Task: estimate the r²SCAN result for the (110) surface of B19 MoIr [Pmma] (10.6 Å film).
Answer: E_vac − EF 4.49 eV

Task: estimate the LDA result for the (112̄0) face of AlCu [R3̄m, no. 166] (5.5-Å-thick slab).
Answer: E_vac − EF 4.20 eV

Task: estimate the LDA result for a 2D form of NbOSe [P6₃mc, no. 186] (1-layer-thick film) (remark: doubtful).
Answer: E_vac − EF 5.55 eV

Task: estimate the GGA-PBEsol result for the (112̄0) face of MnCoS₂ [R3̄m, no. 166] (6.8-Å-thick slab) (remark: doubtful).
Answer: E_vac − EF 4.67 eV

Q: What does LDA give for the (101̄0) face of HfZr₂CN₂ [P3̄m1, no. 164] (11.2-Å-thick slab)?
A: The E_vac − EF is 3.80 eV.

Task: estimate the GGA-PBE result for the (100) face of AuCu [Pmmn, no. 59] (8.4-Å-thick slab).
Answer: E_vac − EF 4.79 eV

Q: What does GGA-PBEsol give for a (110) surface slab of AuIn₂ (roughly 9 Å in thickness, outermost Au sites occupied by Pt)?
A: The E_vac − EF is 4.31 eV.

Q: What does GGA-PBEsol give for the (010) face of nickel monosilicide [Pmmn, no. 59] (8.2-Å-thick slab)?
A: The E_vac − EF is 4.93 eV.
When NiSi (Pnma) is measured, the work function is 4.82 eV.